trigonal Fe2Co in P-3m1, #164 by optPBE-vdW -> atomic volume 11.6 Å³/atom